DFT results

vdW-DF2 gives a substitutional Cl impurity at the S site (next to 2 Hg and 2 Zn) in HgZn5S3Se3 [Pm, #6] (substitution level 1/6) a substitution energy of 0.09 eV.

HSE06 predicts that the Ca-Al-Sn compound Ca4AlSn3 [I4/mcm, #140] has a calculated band gap of 0.00 eV.

SevenNet-l3i5+D3(BJ) (machine-learned potential) predicts that a substitutional In impurity at the Ge site (site 3 of 7) in ordered Sn0.4375Ge0.4375Si0.125 [P3m1, #156] (substitution level 1/21) has a substitution energy of 0.41 eV.

SevenNet-0 (machine-learned potential) gives Ti6Al2PN [C2/m] an energy of formation of -0.82 eV/atom.